DFT results

Within WC, MnCo in No. 51 ((001) in-plane biaxial strain of +0.5%) is found to have a density of states within about 0.2 eV of the Fermi level of 0.996 states/eV per atom and a mean Fermi velocity of 2.772 10⁵ m/s.
CsBeBrCl2 in Cc (+1.2% uniaxial strain along [100]) was studied in PBEsol, where its computed band gap equals 5.1 eV.